Computed values

crystal, case, theory, remark, reaction energy for uptake of the ligand [eV]
α-AlF3 (01-12) surface with one additional AlF3 unit on it, "reaction Al* + F* + H2(g) → AlH* + HF(g) at the added Al atom (originally bonded to 5 F), 1.92 nm² cell", HSE06-D3(BJ)//r2SCAN+rVV10, not checked against measurements, 1.55
amorphous Al2O3 with 7.2 F per nm², "reaction AlBr* + F* + HBr(g) → AlBr2* + HF(g) at a top Al atom (originally bonded to 2 O and 2 F), 1.11 nm² cell", ωB97M-V//r2SCAN+rVV10, "not checked against measurements; a state may be metastable; one patch of a glass that a learned potential made; the surface is metastable, as it has a lower form", 0.35
"a-HfO2 surface, F surface density 6.7 nm⁻²", "reaction Hf(NH3)* + NH3(g) → Hf(NH3)2* at a top Hf atom (originally bonded to 5 F and 1 O), 1.19 nm² cell", rev-vdW-DF2//r2SCAN+rVV10, "not checked against measurements; a state may be metastable; one patch of a glass that a learned potential made; the surface is metastable, as it has a lower form", -0.75
HfF4(100) with one added HfF4 unit, "reaction Hf(acac)3* + F* + Hacac(g) → Hf(acac)4* + HF(g) at the added Hf atom (originally bonded to 6 F), 1.52 nm² cell", r2SCAN+rVV10, not checked against measurements; a state may be metastable; crowded by its periodic images, 0.80
(100) surface of β-ZrF4 with one ZrF4 unit added, "reaction Zr* + F* + Hacac(g) → Zr(acac)* + HF(g) at the added Zr atom (originally bonded to 6 F), 1.54 nm² cell", rev-vdW-DF2//r2SCAN+rVV10, not checked against measurements, -0.71
bare wurtzite ZnO(10-10), "reaction Zn(HCOO)* + HCOOH(g) → Zn(HCOO)2* + H* (on O) at a top Zn atom (originally bonded to 3 O), 1.34 nm² cell", ωB97M-V//r2SCAN+rVV10, not checked against measurements; a state may be metastable, -1.74
bare (111) facet of bixbyite-structured In2O3, "reaction In(OiPr)2* + iPrOH(g) → In(OiPr)3* + H* (on O) at a top In atom (originally bonded to 5 O), 1.78 nm² cell", ωB97M-V//r2SCAN+rVV10, not checked against measurements; a state may be metastable, -0.45
LaCl3 (10-10), "reaction LaH2* + Cl* + H2(g) → LaH3* + HCl(g) at a top La atom (originally bonded to 8 Cl), 1.96 nm² cell", ωB97M-V//r2SCAN+rVV10, not checked against measurements, 2.23
CoCl2 (10-14), "reaction Co* + Cl* + H2(g) → CoH* + HCl(g) at a top Co atom (originally bonded to 5 Cl), 1.49 nm² cell", ωB97M-V//r2SCAN+rVV10, not checked against measurements; another spin state is close in energy, 1.84
"Ga2O3(010) (β phase, bare surface)", "reaction GaCl3* + PMe3(g) → GaCl3(PMe3)* at a top Ga atom (originally bonded to 3 O), 1.37 nm² cell", ωB97M-V//r2SCAN+rVV10, "not checked against measurements; a state may be metastable; the surface is metastable, as it has a lower form", -1.07
fivefold site on the (100) surface of ScF3, "reaction Sc* + F* + Hacac(g) → Sc(acac)* + HF(g) at a top Sc atom (originally bonded to 5 F), 1.62 nm² cell", r2SCAN+rVV10, not checked against measurements, -0.88
HfF4 (100), "reaction Hf* + F* + SiBr4(g) → HfBr* + SiFBr3(g) at a top Hf atom (originally bonded to 6 F), 1.52 nm² cell", r2SCAN+rVV10, not checked against measurements, -0.31
CuCl2 (001), "reaction Cu(py)* + pyridine(g) → Cu(py)2* (py = pyridine) at a top Cu atom (originally bonded to 4 Cl), 1.67 nm² cell", HSE06-D3(BJ)//r2SCAN+rVV10, not checked against measurements; a lower magnetic state may exist; a state may be metastable; its electronic state is in doubt, -0.78
LaF3 (0001), "reaction La(acac)* + F* + Hacac(g) → La(acac)2* + HF(g) at a top La atom (originally bonded to 9 F), 1.33 nm² cell", r2SCAN+rVV10, not checked against measurements; a state may be metastable, 0.11
NiCl2 (10-14), "reaction Ni(OH)* + Cl* + H2O(g) → Ni(OH)2* + HCl(g) at a top Ni atom (originally bonded to 5 Cl), 1.44 nm² cell", HSE06-D3(BJ)//r2SCAN+rVV10, not checked against measurements, 0.48
Cu(111) + adatom, "reaction CuCl2* + pyridine(g) → CuCl2(py)* (py = pyridine) at the added Cu atom (originally bonded to 3 Cu), 1.37 nm² cell", r2SCAN+rVV10, not checked against measurements; a state may be metastable, -1.37
amorphous-phase AlOF, "reaction AlCl2* + F* + HCl(g) → AlCl3* + HF(g) at a top Al atom (originally bonded to 4 F and 2 O), in a rebuilt form of the surface, 1.39 nm² cell", r2SCAN+rVV10, not checked against measurements; a state may be metastable; one site of one small amorphous model, 0.82
fivefold site on the (01-12) surface of GaF3, "reaction Ga(OCH3)* + F* + Si(CH3)3(OCH3)(g) → Ga(OCH3)2* + SiF(CH3)3(g) at a top Ga atom (originally bonded to 5 F), 2.01 nm² cell", r2SCAN+rVV10, not checked against measurements; a state may be metastable, -0.31
fluorinated anatase TiO2(101) carrying 10.3 F/nm², "reaction Ti(hfac)2* + F* + Hhfac(g) → Ti(hfac)3* + HF(g) at a top Ti atom (originally bonded to 4 O and 2 F), 1.16 nm² cell", RPBE//r2SCAN+rVV10, not checked against measurements; a state may be metastable; crowded by its periodic images; the last uptake includes an O atom's return to its site, 1.63